DFT results

YPtBi (F-43m), Ni substituting for Pt, 1 in 8 | SevenNet-l3i5 (machine-learned potential) | substitution energy 1.04 eV
SnSSe (Imma), (110) surface, 10.6 Å film | DFT (PBEsol) | γ_surf 0.34 J m⁻²